a free-standing (-101) film of 8 cation layers cut from monoclinic (P21/c) Hf0.5Zr0.5O2, Hf and Zr in alternate planes, with 3 H2O taken up on each face per 35 Å² cell by r2SCAN on r2SCAN+rVV10 geometries (remark: not checked against measurements) => energy relative to the bulk monoclinic (P21/c) phase and free H2O at 0 K -86.4 meV per cation
free-standing (111) slab of monoclinic (P21/c) HfO2 with 5 cation layers, with 3 H2O taken up on each face per 49 Å² cell by PBEsol on r2SCAN+rVV10 geometries (remark: not checked against measurements) => energy relative to the bulk monoclinic (P21/c) phase and free H2O at 0 K -8.4 meV per cation
substrate-free ZrO2 film with a thickness of 8 cation layers, cut parallel to the (110) plane of the polar Pca21 crystal, polar axis c, with 5 H2O taken up on each face per 37 Å² cell by r2SCAN+rVV10 (remark: not checked against measurements) => energy relative to the bulk monoclinic (P21/c) phase and free H2O at 0 K -239.2 meV per cation, energy of the crystal that it was cut from relative to the bulk monoclinic (P21/c) phase 34.8 meV per cation